| Formula | System | Theory | Remark | Result |
|---|---|---|---|---|
| amorphous InGaZnO4 of low density (4.75 g/cm³) | In atom (bonded to 5 O; 2.80 Å from the defect) at interstitial H (charge -1; as a hydroxyl; nearest metals Ga at 2.5 Å, Zn at 2.7 Å, In at 2.8 Å, In at 3.1 Å and In at 3.1 Å) | DFT-r2SCAN | such values missed their lab check, which had only other elements; a learned potential made the glass; metals trap two of the electrons, and in HSE06 such forms are almost never as stable as charge +1; includes a lasting rearrangement of the glass | QCC C_Q for In-115 -368 MHz; electric field gradient asymmetry parameter 0.35 |
| C vacancy near the interface of SiO2 on 4H-SiC(11-20) | 2.2 Å into the 4H-SiC from interface 2, at a site bonded to 4 Si, Fermi level at the VBM of 4H-SiC, against graphite | DFT-r2SCAN | one site in one model; the defect moves or rebonds away from this site; not checked against measurements | formation energy of the defect with charge q = +1 0.47 eV; formation energy of the defect with charge q = 0 1.76 eV |
| amorphous SiO2 with 4.1 OH per nm² | reaction Mo(CO)6 → Mo(CO)5* + CO at a full inhibitor layer of benzotriazole (bound by benzotriazole + OH* → C6H4N3* + H2O; 2.1 per nm²), 1.45 nm² cell, gas at 10 Pa | transition-state theory on rev-vdW-DF2//r2SCAN+rVV10 | not checked against measurements; one patch of a glass that a learned potential made; the slab has a lower form; with estimated vibrations | Arrhenius activation energy E_a with the adsorbed state as initial state, T = 250 °C 1.42 eV; log10 of the rate constant from the adsorbed state in s⁻¹ at 250 °C -1.5; base-10 logarithm of the reverse rate coefficient in s⁻¹ at 250 °C 8.0; Arrhenius activation energy of the gaseous product's desorption step, 250 °C 0.11 eV; decadic logarithm of the rate constant for release of the gaseous product from the surface in s⁻¹ at 250 °C 12.5; log10 of the reaction probability at 250 °C -13.4 |
| bare tungsten(110) | H2O adsorbed on a full inhibitor layer of butanal (bound by butanal → C4H7O* + ½ H2; 4.0 per nm²), 1.48 nm² cell, gas at 10 Pa | transition-state theory on rev-vdW-DF2//r2SCAN+rVV10 | r2SCAN+rVV10 missed its lab check on layers' densities and losses | log10 of the equilibrium fractional coverage of the molecular (non-dissociated) precursor state at 250 °C, ignoring its reactions -7.3 |